SiCl3CH2CHCH2(ads) on CoSi2(111) with Si termination | rev-vdW-DF2 | nearest surface Si distance from adsorbate C: 1.97 Å | maximum C–C bond distance in the adsorbate: 1.57 Å | adsorbate C–Si bond length: 1.88 Å | adsorbate Si–Cl bond length: 2.06 Å